Computed values

According to MACE-MPA-0 (machine-learned potential), Mg3WN4 (I-42m) has a bulk modulus of 126 GPa.
At the MACE-MPA-0+D3(BJ) (machine-learned potential) level, CdCu2I4 (I-42m) shows a bulk modulus of 22 GPa.
At the MACE-MPA-0 (machine-learned potential) level, Ba2SrInO (P4/mmm) shows a bulk modulus of 34 GPa.
At the PBEsol level, Nb2V2Si3 (C2/m) shows a bulk modulus of 191 GPa.
At the PBEsol level, RbLiHfF6 (P312) shows a bulk modulus of 26 GPa.
According to PET-OMAD-S (machine-learned potential), TaRhAl5 (P4/mmm) has a bulk modulus of 128 GPa.
According to r2SCAN, Fe2AuCo2NiGa2 (P-4m2) (remark: doubtful: it relaxed to a cell whose proportions differ from the given one's by over 8%) has a bulk modulus of 158 GPa.
At the HSE06 level, RuCu3Al4 (P4/mmm) shows a bulk modulus of 143 GPa.
According to PBEsol, Nb4Zn3 (P6/mmm) has a bulk modulus of 172 GPa.
At the PET-MAD-S 1.6 (machine-learned potential) level, ordered Sc0.6Al0.2Ga0.2N (Imm2) shows a bulk modulus of 210 GPa.
According to SevenNet-0 (machine-learned potential), Ti4NbC3N2 (R-3m) has a bulk modulus of 276 GPa.
According to SevenNet-0 (machine-learned potential), Mg5HgS4Se2 (P3m1) has a bulk modulus of 48 GPa.